Computed values

In experiments on MoC (NaCl type, Fm-3m), the band gap is 0 eV (a metal, no gap).
Q: What does LDA give for MoC [P63/mmc]?
A: The calculated bandgap energy is 0.00 eV.

Q: What does rSCAN give for orthorhombic Ba$_{2}$TiOS$_{3}$ [Immm]?
A: The calculated bandgap energy is 1.03 eV.

Q: What does B1WC give for monoclinic SrAg$_{2}$Se$_{2}$ [C2/c] (with the lattice vectors of SrAg$_{2}$Te$_{2}$)?
A: The calculated bandgap energy is 1.21 eV.

Task: estimate the HSE06 result for monoclinic RbKAuAs [P2$_{1}$/m].
Answer: calculated bandgap energy 1.57 eV

Task: estimate the LAK result for BaMg2LaFe [P4/mmm] (-1% biaxial strain in the (001) plane).
Answer: calculated bandgap energy 0.00 eV

Q: What does vdW-DF-cx give for gamma''-NbNi3 [I4/mmm] (+1.5% biaxial strain in the (001) plane, other dimensions held)?
A: The calculated bandgap energy is 0.00 eV.

Task: estimate the M06-SX result for Cr2NbWN4 [P3m1] (+1.6% biaxial strain in the (0001) plane).
Answer: calculated bandgap energy 0.00 eV

Task: estimate the evGW@r2SCAN result for tetragonal SiH$_{8}$ [I$\bar{4}$m2].
Answer: calculated bandgap energy 12.65 eV

Task: estimate the r²SCAN result for trigonal Sn$_{4}$Cd$_{2}$STe$_{5}$ [P3m1] (with the lattice vectors of Sn$_{4}$Ge$_{2}$STe$_{5}$).
Answer: calculated bandgap energy 0.00 eV

Task: estimate the LDA result for monoclinic Ir$_{2}$Sn$_{2}$SeS [Pc] (+1.2% (010) biaxial strain).
Answer: calculated bandgap energy 0.55 eV

Q: What does HSE06 give for trigonal Lu$_{3}$Cu$_{3}$SeS$_{5}$ [P31m] (+1.5% shear deformation between [1$\bar{1}$00] and [11$\bar{2}$0])?
A: The calculated bandgap energy is 2.47 eV.

Task: estimate the HSE06+D3 result for trigonal In$_{6}$TeSe$_{2}$S$_{3}$ [P3m1] (ε_[11$\bar{2}$0] = -1%, uniaxial).
Answer: calculated bandgap energy 0.68 eV